DFT results

Calculations on the (010) facet of SiGe (space group Cm, #8) (H-terminated 5.9 Å slab) with PBEsol yield an E$_{vac}$ − E$_{CBM}$ of 3.36 eV.